| Compound | Space group | Case | Method | Remark | Result | experimental value |
|---|---|---|---|---|---|---|
| TaNi3 | I4/mmm | on the lattice of TaGa3 | LDA | - | density of states within about 0.2 eV of the Fermi level 0.515 states/eV per atom; mean Fermi velocity 3.591 10⁵ m/s; largest spin moment on one atom 0.000 μB | - |
| B2 RuZr | - | - | r²SCAN | doubtful | mean Fermi velocity 6.779 10⁵ m/s | - |
| face-centered cubic Al | - | - | r²SCAN | - | density of states within about 0.2 eV of the Fermi level 0.367 states/eV per atom; mean Fermi velocity 14.91 10⁵ m/s; elastic constant C11 139.7 GPa; elastic constant C12 69.03 GPa; elastic constant C44 44.31 GPa; Drude plasma energy (mean over directions) 12.40 eV | C11 = 107 GPa (single crystal, 300 K), C12 = 61.3 GPa (cubic, single crystal, 298 K), C44 = 28.5 GPa (cubic, single crystal, 298 K), plasma energy = 14.98 eV |
| PbSnSSe | R3m | - | PBEsol | - | lattice constant a 4.189 Å; lattice constant c 20.53 Å; density 6.979 g/cm³; mean distance to the nearest neighbour 2.926 Å | - |
| Al$_2$IrLi | Fm-3m, No. 225 | - | PET-OMAD-S (machine-learned potential) | - | longitudinal speed of sound in a polycrystal 5.106 km/s; transverse speed of sound in a polycrystal 2.651 km/s; elastic Debye temperature 371.6 K | - |
| zinc-blende AlAs | - | (111)-plane biaxial strain: -1% | PBEsol | - | hole mass (harmonic mean over directions) 0.239 m_e; energy relative to the unstrained cell 2.374 meV/atom; mean in-plane stress, positive in tension -1.632 GPa | - |
| rock-salt ZrC | Fm-3m, No. 225 | (001)-plane biaxial strain: +0.75% | PBEsol+SOC | - | density of states within about 0.2 eV of the Fermi level 0.150 states/eV per atom; mean Fermi velocity 5.381 10⁵ m/s | - |
| TaMo2 | I4/mmm | on the lattice of WMo2 | PBEsol | - | bulk modulus 300 GPa | - |